According to transition-state theory on r2SCAN+rVV10, the etch step (*O)3Si(CF3) + HF(g) → (*O)3SiF + CHF3(g) (HF replacing CF3) on (101) surface of α-cristobalite SiO2 with a single-silanol density of 4.9 nm⁻² (supercell cross-section 1.63 nm²) (remark: this method missed its lab check on barriers) has a log10 of the reaction rate per free site in s⁻¹ from the gas phase at 1 Torr and 250 °C of -13.5, a log10 of the reaction rate per free site in s⁻¹ from the gas phase at 1 Torr and 600 °C of -6.9, a log10(k/s⁻¹) for barrier crossing from the adsorbed state at 25 °C of -26.1, a log10(k/s⁻¹) for barrier crossing from the adsorbed state at 250 °C of -9.3 and a log10(k/s⁻¹) for barrier crossing from the adsorbed state at 600 °C of -0.3.
According to transition-state theory on RPBE//r2SCAN+rVV10, the ligand transfer F* + SiHCl(CH3)2 → Cl* + SiHF(CH3)2, which hands Cl to a top Hf atom (originally bonded to 5 F and 1 O) on amorphous HfO2 with 6.7 F/nm² (1.19 nm^2 surface supercell) (remark: r2SCAN+rVV10 missed its lab check on barriers; a higher saddle may lie on the way; one patch of a glass that a learned potential made; the barrier may be largely the molecule's release from another site; the surface is metastable, as it has a lower form) has a log10 of the reaction rate per free site (s⁻¹) from the gas at 1 Torr and 150 °C of -11.0, a log10 of the reaction rate per free site (s⁻¹) from the gas at 1 Torr and 250 °C of -8.8 and a log10 of the reaction rate per free site (s⁻¹) from the gas at 1 Torr and 350 °C of -7.3.